Simulation summary

According to LAK on r2SCAN geometries, an In atom (neighbours O at 2.13, 2.18, 2.20 and 2.33 Å; nearest metal Zn at 3.07 Å; 2.33 Å from the defect) with the most spin in its sphere at an O vacancy with one H 2.5 Å away (charge 0; as H on metal; the missing O was bonded to 2 In and 2 Zn; the metals nearest to the vacant site are In at 2.3 Å, Zn at 2.4 Å, Zn at 2.4 Å, In at 2.8 Å and Zn at 2.9 Å) in amorphous InGaZnO$_{4}$ (remark: a learned potential made the glass; it may ionize in a larger cell; this form is never the stable one in HSE06) has a net s spin on the atom (in its PAW sphere) of 0.177 electrons, a net p spin on the atom (in its PAW sphere) of 0.031 electrons and a net d spin on the atom (in its PAW sphere) of 0.004 electrons.